Crystal & Space group & Theory & ΔEf [eV atom⁻¹] \\
\hline
tetragonal MgBi2O6 & P-421m, tetragonal & MACE-MPA-0 (machine-learned potential) & -1.3 \\